The (110) surface of ZnPo (space group F-43m) (6.7 Å film) was studied in r2SCAN meta-GGA, where its valence band maximum below the vacuum level equals 5.0 eV.

The (10-11) surface of MgBe2N2 (space group P-3m1) (13.6 Å film) was studied in WC, where its valence band maximum below the vacuum level equals 4.0 eV.

Within HSE06 hybrid DFT, the (100) surface of PbSbO2I (space group Cmcm) (8.6 Å film) is found to have a valence band maximum below the vacuum level of 6.4 eV.

A sheet of Sn₃Ge₂S₅Se₅ (space group Cm, No. 8) (N = 2 layers) was studied in r²SCAN+D3(BJ) (remark: doubtful), where its valence band maximum below the vacuum level equals 5.9 eV.